ωB97M-V//ωB97X-D3(BJ) gives the gas-phase dissociation GaMe2(NiPr2)⁻ → GaMe(NiPr2)⁻ + CH3 (remark: not checked against measurements; the ion is at best metastable) a D(0 K) of 1.77 eV.
transition-state theory on r2SCAN+rVV10 predicts that the reaction Si-O + HCl → Si-Cl + H-O of one molecule with one Si-O bond in organosilicate glass (SiCOH) with two methyl groups to three Si (modelled as Si27C18O45H54) (at one 1.64 Å bond picked for a low product, with the attacked Si bonded to 3 O and 1 C, and the leaving O to 2 Si at an angle of 140° to the bond) (remark: not checked against measurements; the glass is a bond-switching model; rough, as the saddle's unstable mode wasn't resolved; no tunnelling or back reaction) has a pre-exponential factor including the ZPE term at 900 °C (log10 of the value in s⁻¹) of 11.5.
scalar-relativistic r2SCAN predicts that an isolated pair of neutral Si and Te atoms (lowest electronic state found, positive if the Te end is positive) has an electric dipole moment μ(r = 1.2 Å) of 2.29 D, an electric dipole moment μ(r = 1.3 Å) of 1.95 D, an electric dipole moment μ(r = 1.4 Å) of 1.70 D, an electric dipole moment μ(r = 1.5 Å) of 1.51 D, an electric dipole moment μ(r = 1.6 Å) of 1.33 D and an electric dipole moment μ(r = 1.8 Å) of 0.88 D.
RPBE on r2SCAN+rVV10 geometries gives lone Ti atom on a one-layer-thick, defect-free h-BN membrane without a substrate (remark: not checked against measurements; assumes that the spin changes freely) an Eb for penetration through the sheet, from the landing site of 4.20 eV.
r2SCAN ΔSCF on r2SCAN+rVV10 geometries gives a surface Hf atom (bonded to 6 O, and to N of the adsorbate; 0.8 Å below the adsorbate-free surface's top heavy atom) beside intact adsorbed SiMe3(NMe2) on bare monoclinic HfO2(-111) (coverage 0.76 per nm²) (remark: its lab check passed, but had no case like this; less sure for a transition metal in a compound) a ΔEB(Hf 4f7/2) relative to the substrate line of -0.12 eV, an initial-state contribution to the substrate-referenced hafnium 4f7/2 binding-energy shift of -0.16 eV and a relaxation contribution to the Hf 4f7/2 chemical shift with respect to the substrate peak of 0.04 eV.
PBEsol ΔSCF on r2SCAN+rVV10 geometries gives a Ga atom (bonded to 3 C, and to O of the surface) of intact adsorbed GaEt3 on amorphous InGaZnO4 surface with OH at an areal density of 6.9 nm⁻² (coverage 0.86 per nm²) (remark: not checked against measurements; one small patch, and a learned potential made the glass; the surface is metastable, as it has a lower form) a core-level Ga 2p3/2 binding-energy shift (relative to Ga bonded to 3 C in gaseous GaEt3) of -2.03 eV.
PBEsol ΔSCF on r2SCAN+rVV10 geometries gives an N atom (in C6H20HfN3O3Sn; bonded to 2 C and Sn; one of 2 alike) of the adsorbed product of the step Hf-O-H* + Sn(NMe2)4 → Hf-O-Sn(NMe2)3* + HNMe2 (earlier: HfCl4 binds at O-H and loses Cl as HCl, then H2O replaces the grafted group's Cl with OH, releasing HCl (three times)) on α-cristobalite SiO2(101) surface with 4.9 single silanol groups per nm² (coverage 0.61 per nm²) (remark: not checked against measurements; the product may have lower forms) a N 1s binding energy shift with respect to N bound to 2 C and one Sn in gas-phase TDMASn of 0.69 eV.
r2SCAN+rVV10 gives a freestanding (010)-oriented Hf0.5Zr0.5O2 thin film 8 cation layers thick, cut from the ferroelectric orthorhombic Pca2_1 phase (polar axis c, Hf and Zr in alternate planes, with 2 H2O taken up on each face per 27 Å² cell) (remark: not checked against measurements) a polar displacement ratio u_mid/u_bulk (mid-film component along u_bulk) of 104 %, a size of the in-plane polar shift between the cation and anion sublattices in the middle of the film of 0.301 angstrom and a magnitude of the out-of-plane cation off-centering relative to the anions at the slab center of 0.000 angstrom.
rev-vdW-DF2 gives the surface reaction Al(N(CH3)2)Cl(ads) → AlCl(ads) + N(CH3)2(ads) on IrAl(110) with Al/Ir termination (remark: this method puts whole depositions too far uphill) an energy of reaction with all species adsorbed separately of 0.51 eV.
r2SCAN+rVV10 predicts that the band of the bend of OH bonded to two Al and Hf (the higher in wavenumber of 2 such; 2 modes per cell) at the reacting site after the step O-HfCl3* + H2O → O-HfCl2(OH)* + HCl (earlier: HfCl4 binds at O-H and loses Cl as HCl) on hydroxylated α-Al2O3(0001) (15.3 bridging OH/nm²) (1.4 nm² cell) (remark: such values missed their lab check in r2SCAN+rVV10; the product may have lower forms) has a harmonic band position averaged over modes with intensities as weights of 1086 cm⁻¹ and a vibrational wavenumber in the harmonic approximation with hydrogen exchanged for deuterium of 810 cm⁻¹.
rev-vdW-DF2 predicts that Si(OEt)4 adsorbed on bare C54-TiSi2(001) (coverage 0.64 per nm², intact) (remark: not checked against measurements; the thin slab distorts; the surface is metastable, as it has a lower form) has a binding energy to the surface (negative if bound) of -2.03 eV.
r2SCAN + T-matrix gives V on C's site in C (Fd-3m) (charge -1, 2 unpaired electrons) (remark: not checked against measurements; leaves out scattering by the defect's spin or reorientation) a resonance frequency for phonon scattering of 7.1 THz.